## yttrium scandium nitride YSc<sub>2</sub>N<sub>3</sub> [C2/m]
RPBE results
remark: doubtful: it includes the strain energy of another functional's geometry
enthalpy of formation: -1.85 eV/atom

## Fe<sub>2</sub>Pt<sub>3</sub>Ni intermetallic [P2/m]
DFT (PBE) results
shortest interatomic distance: 2.659 Å

## rocksalt CsBr, (0 0 1) surface, 7.2 Å film
revPBE+D3(BJ) results
CBM depth below vacuum: 1.11 eV

## PtAl intermetallic [P4/mmm], (1 1 0) surface, 4.5 Å film
DFT (PBEsol) results
work function φ: 5.06 eV

## AgPb intermetallic [Pm-3m], (1 1 0) surface, 7.8 Å film
DFT (PBE) results
mean NN distance: 3.122 Å
z<sub>max</sub> − z<sub>min</sub> of the slab's atomic positions: 5.311 Å
shortest interatomic distance: 3.069 Å

## scandium aluminum gallium sulfide Sc<sub>3</sub>AlGa<sub>4</sub>S<sub>12</sub> [R3]
mBJ results
average electron effective mass: 0.43 m_e

## vanadium cobalt silicide VCo<sub>2</sub>Si<sub>6</sub> [P-3m1], In on the Si site (In<sub>Si</sub>) (next to 1 Co, 3 Si and 3 V), 1 in 24
DFT (PBE) results
substitutional energy: 1.32 eV

## AsSbSeTe<sub>2</sub> [R3m], freestanding sheet, 3 layers
PBE+D3(BJ) results
ionization potential (IP): 4.67 eV

## rock-salt TiN [Fm-3m], (110) surface, 10.4 Å film
PW91 results
remark: doubtful: it includes the strain energy of another functional's geometry
specific surface energy: 2.83 J/m^2

## 2H-WS2 [P63/mmc], under +3% of biaxial strain in the (0001) plane
PBE+D3(BJ) results
calculated max. energy gap near E<sub>F</sub>: 0.668 eV
calculated ε(lowest unoccupied) − ε(highest occupied): 0.668 eV
expt.: unstrained WS2 (P63/mmc): band gap = 1.4 eV (bulk, indirect)

## SnGeSi [P3m1], Bi on the Ge site (BiGe) (next to 1 Ge and 3 Sn), 1 in 8
r2SCAN+SOC results
remark: doubtful: it includes the strain energy of another functional's geometry
substitutional energy: 1.29 eV

## BiInSb2Te6 [Cm], sheet, 1 layer
DFT-LDA results
remark: doubtful
ionization potential (IP): 5.00 eV

## BaClBr [P4/nmm], neutral Cu interstitial, 24-atom cell
DFT (PBE) results
total magnetic moment per cell: 0.929 μ_B
maximum local spin moment: 0.246 μ_B

## Cd<sub>3</sub>Se<sub>2</sub>Te [Cmc2<sub>1</sub>], (1 1 0) surface, 8.7 Å film
DFT (PBEsol) results
ionization potential (IP): 5.66 eV

## ordered Hf<sub>0.4</sub>Zr<sub>0.6</sub>N [Immm]
PET-OMat-S (machine-learned potential) results
volume: 11.9 Å³ per atom

## zirconium tin telluride ZrSnTe<sub>4</sub> [P-3m1], In on the Sn site (InSn), 1 in 4
r2SCAN meta-GGA results
remark: doubtful: it includes the strain energy of another functional's geometry
substitutional energy: -0.20 eV